- gas-phase dissociative ionization e⁻ + Ag(dmae) → Ag⁺ + dmae + 2 e⁻, dmae: 2-dimethylaminoethoxo: CCSD(T)//ωB97X-D3(BJ) (remark: not checked against measurements) E<sub>th</sub> (thermochemical, 0 K) 9.91 eV
- rock-salt GaN co-doped with 8.33 at.% Li and 8.33 at.% P (cation basis), fully relaxed, single Ga<sub>40</sub>Li<sub>4</sub>P<sub>4</sub>N<sub>48</sub> SQS: PBEsol (remark: not checked against measurements) lattice constant a 4.244 Å
- α-cristobalite SiO2(101) with 4.9 single silanols per nm², band of the rock of CH3 bonded to N (the 3rd highest in wavenumber of 3 such; 3 modes per cell) at the reacting site after the step O-Mo(NMe2)3* → O-MoH(NMe2)2* + MeN=CH2 (earlier: Mo(NMe2)4 binds at O-H and loses NMe2 as HNMe2), 1.6 nm² cell: rev-vdW-DF2 (remark: such values missed their lab check in r2SCAN+rVV10; the product may have lower forms) intensity-weighted mean harmonic frequency 1032 cm^-1
- zinc-blende ZnS [F-43m], Cu migration by the vacancy mechanism, path: the lowest for long-range travel, on Zn's site, paired with a vacancy of Zn, charge -2: HSE06 (remark: not checked against measurements) barrier height for migration 1.34 eV, pressure derivative of the migration barrier, dE_m/dP -3.1 Å³, biaxial strain sensitivity of the activation energy for migration, (001) plane, tension positive, signed minimum over orientations -10 meV/%, highest slope of migration energy vs. tensile biaxial strain in the (001) plane among hop orientations 56 meV/%, lower limit over orientations of the slope of hopping barrier versus tensile strain, uniaxial loading along [110] -18 meV/%, highest change in migration barrier per unit tensile strain over all orientations, uniaxial stress along [110] 36 meV/%